cubic Cl3CsHg [Pm-3m] by r²SCAN -> ρ 4.84 g/cm^3, decomposition energy ΔE_d (compound minus competing phases) 17 meV atom⁻¹, crystal binding energy relative to isolated atoms 2.43 eV atom⁻¹